DFT-r2SCAN gives Ce<sub>4</sub>Cu<sub>3</sub>PtIn<sub>2</sub> in Amm2, no. 38 a Ce<sub>2</sub>Pt<sub>2</sub>In–Ce<sub>2</sub>Cu<sub>2</sub>In mixing energy (P4/mbm endmembers as reference) of -14.13 meV atom⁻¹.
DFT-r2SCAN predicts that Ce<sub>4</sub>CuPt<sub>3</sub>In<sub>2</sub> in Amm2, no. 38 has a Ce<sub>2</sub>Pt<sub>2</sub>In–Ce<sub>2</sub>Cu<sub>2</sub>In mixing energy (P4/mbm endmembers as reference) of -13.04 meV atom⁻¹.